## Ba4Hg2As3P (Cm)
PBEsol results
energy of mixing from Ba2HgAs2 and Ba2HgP2 in the Cmc21 structure: -2.183 meV/atom